* MnNdOSb (P4/nmm, tetragonal): r2SCAN meta-GGA elastic shear modulus 36.7 GPa, modulus of elasticity in tension 93.2 GPa, Poisson ratio (ν) 0.27, ρ 6.68 g/cm3, bulk modulus (K) 66.4 GPa, universal anisotropy index A^U 0.31
* SrMnGe3 (P63/mmc): r2SCAN meta-GGA unscreened free-carrier plasma energy ħω_p 2.91 eV, lowest unscreened intraband plasma energy over electric-field directions 2.78 eV, lowest bulk plasmon energy 15.75 eV, opaque-surface solar absorptance α_sol 44 %, visible light transmission (VLT) through a 10 nm film 18 %, width of the hyperbolic frequency range 0.00 eV